Calculated properties

At the DFT-r2SCAN level, H_i defect in amorphous In-Hf oxide, cation ratio In:Hf = 5:1 (q = -1, hydroxyl site: O coordinated by In (2.19 Å), In (2.21 Å), In (2.22 Å), next O 1.54 Å away from H) (remark: a learned potential made the glass; this method's wavenumbers just missed their lab check) shows an O-H stretching frequency in the harmonic approximation of 2346 cm⁻¹, an interatomic distance of the O–H bond of 1.037 Å and a Bader charge of H of 0.62 e. At the DFT-r2SCAN level, interstitial H in amorphous In-Hf-Zn oxide (In:Hf:Zn = 3:1:2) (charge -1, as a hydroxyl whose O is bonded to Zn at 2.03 Å, Zn at 2.19 Å, In at 2.31 Å, with the next O 2.35 Å from H) (remark: a learned potential made the glass; this method's wavenumbers just missed their lab check) shows an O-H stretching frequency in the harmonic approximation of 3736 cm⁻¹, an interatomic distance of the O–H bond of 0.964 Å and a Bader charge of H of 0.52 e. At the DFT-r2SCAN level, H at an interstitial site in amorphous In-Sn-Zn oxide (In:Sn:Zn = 1:1:1 at. ratio) (charge state -1, hydroxyl group, bonds O–Sn 2.08 Å, O–Zn 2.19 Å, O–In 2.40 Å, nearest H···O contact 1.7 Å) (remark: a learned potential made the glass; this method's wavenumbers just missed their lab check) shows an O-H stretching frequency in the harmonic approximation of 3086 cm⁻¹, an interatomic distance of the O–H bond of 0.998 Å and a Bader charge of H of 0.64 e. According to DFT-r2SCAN, H at an interstitial site in amorphous In-W-Zn oxide (In:W:Zn = 3:1:2 at. ratio) (charge +1, hydroxyl configuration, O coordinated to Zn at 1.97 Å and In at 2.11 Å, second-nearest O to H at 2.01 Å) (remark: a learned potential made the glass; this method's wavenumbers just missed their lab check) has an O-H stretching frequency in the harmonic approximation of 3633 cm⁻¹, an interatomic distance of the O–H bond of 0.970 Å and a Bader charge of H of 0.60 e.